Calculated properties

## cubic ordered Ca₀.₇₅Sr₀.₂₅ (Pm3̄m, no. 221), Cᵢ×, 32-atom host supercell, Sr-rich regime
r2SCAN results
defect formation energy: 0.40 eV

## hexagonal Hg₆ScZr (P6̄m2, no. 187), Zr_Hg× (site 1 of 2), relative to the pure elements, supercell of 24 atoms
PBEsol results
defect formation energy: 0.29 eV

## alpha-CsF₂H (I4/mcm, no. 140), Vac_H×, relative to the pure elements, supercell of 32 atoms
PBEsol results
defect formation energy: 3.94 eV

## monoclinic ordered W₀.₂₅Mo₀.₇₅S₁.₂₅Se₀.₇₅ (Pm, no. 6), Vac_S× (site 3 of 5), relative to the pure elements, supercell of 24 atoms
SevenNet-0 (machine-learned potential) results
remark: doubtful: it includes the strain energy of another functional's geometry
defect formation energy: 2.59 eV

## BiSb5Se3Te6 (P1), neutral Bi-on-Te antisite (site 3 of 6), 30-atom cell, from the pure elements
PBE+D4 results
remark: doubtful: it includes the strain energy of another functional's geometry
defect formation energy: 0.41 eV

## trigonal ordered Ga₂.₅Al₀.₅N₂P (P3m1, no. 156), Vac_Ga× (site 1 of 5), relative to the pure elements, supercell of 36 atoms
PBE results
defect formation energy: -0.12 eV

## layered CoLiO₂ (R3̄m, no. 166), Fᵢ×, relative to the pure elements, supercell of 28 atoms
PBEsol results
defect formation energy: 1.44 eV

## monoclinic ordered WSe₀.₅Te₁.₅ (Pm, no. 6), Vac_W× (site 3 of 4), relative to the pure elements, supercell of 24 atoms
PBE+D3(BJ) results
defect formation energy: 1.87 eV

## rock-salt SrSe (Fm-3m), neutral Se vacancy, 32-atom cell, Se-rich
PBE results
defect formation energy: 4.58 eV

## orthorhombic AsGaIn₂Sb₂ (Pmn2₁, no. 31), Vac_In× (next to 3 As and 1 Sb), relative to the pure elements, supercell of 24 atoms
PET-OMat-S (machine-learned potential) results
defect formation energy: 2.68 eV

## orthorhombic InLiO (Cmmm, no. 65), Vac_Li×, -0.8% biaxial strain in the (110) plane of the ordered structure, 24-atom supercell, referenced to the pure elements
SevenNet-0 (machine-learned potential) results
defect formation energy: 2.21 eV

## cubic PtZn₂ (Fm3̄m, no. 225), Vac_Pt×, 24-atom host supercell, Zn-rich regime
PET-OMat-S (machine-learned potential) results
defect formation energy: 0.65 eV